Computed values

We ran r²SCAN+rVV10 on CsUTe2Cl (space group P21/m) and found that its distance between the nearest uranium and chlorine atoms is 2.62 Å, its distance between the nearest uranium and tellurium atoms is 3.01 Å and its distance between the nearest cesium and chlorine atoms is 3.36 Å.